DFT results

HSE06 gives near-interface N_O in an a-HfO2/a-InGa3Zn2O8 stack (at a depth of 0.6 Å in amorphous InGa3Zn2O8 from interface 1, with 1 Ga, 1 Hf and 1 Zn nearest neighbors) (remark: one site in one model; the glass itself may hold the carrier; includes a wider rearrangement of the stack; not converged with the cell's size; this method missed its lab check; includes rebonding) a vertical transition level relative to the a-InGa3Zn2O8 valence band maximum, q = +2 → +1 of 4.02 eV, an E_rel (q: +2 → +1, after the vertical transition) of 1.28 eV, a vertical transition level relative to the a-InGa3Zn2O8 valence band maximum, q = +1 → +2 of 1.13 eV, an E_rel (q: +1 → +2, after the vertical transition) of 1.61 eV and a mass-weighted distortion ΔQ (+2/+1) of 4.7 amu^½ Å. HSE06 gives near-interface N_O in an a-Al2O3/a-InGa3Zn2O8 stack (site with 2 Al and 1 Ga neighbors in amorphous Al2O3, 1.8 Å away from interface 1) (remark: one site in one model; includes a wider rearrangement of the stack; not converged with the cell's size; this method missed its lab check; includes rebonding) a vertical transition level relative to the a-InGa3Zn2O8 valence band maximum, q = +3 → +2 of 3.00 eV, an E_rel (q: +3 → +2, after the vertical transition) of 1.86 eV and a mass-weighted distortion ΔQ (+3/+2) of 13.9 amu^½ Å.